DFT results

At the r2SCAN level, V4Rh4Pd5 (space group I4/m, #87) shows a mean atomic spin moment of vanadium including its induced spin density of 0.84 Bohr magnetons.
According to r2SCAN, Na3Mn2InS6 (space group P-1, #2) has a mean atomic spin moment of manganese including its induced spin density of 3.95 Bohr magnetons.
According to r²SCAN+U, NaFeF6 (space group P42nm, #102) has a mean atomic spin moment of iron including its induced spin density of 3 Bohr magnetons.
According to r²SCAN+U, CrSnF5 (space group Immm, #71) has a mean atomic spin moment of chromium including its induced spin density of 3 Bohr magnetons.
At the r2SCAN level, Cu2NiGeO4 (space group Fmm2, #42) shows a mean atomic spin moment of nickel including its induced spin density of 2.03 Bohr magnetons.
According to r2SCAN, Sr2GdOsO6 (space group C2/m) has a mean atomic spin moment of gadolinium including its induced spin density of 6.97 Bohr magnetons and a mean atomic spin moment of osmium including its induced spin density of 2.86 Bohr magnetons.
At the r2SCAN level, LaTiSe3 (space group Pnma, #62) shows a mean atomic spin moment of titanium including its induced spin density of 1 Bohr magnetons.
According to r2SCAN, La8CoIn2 (space group C2/m, #12) has a mean atomic spin moment of cobalt including its induced spin density of 0.49 Bohr magnetons.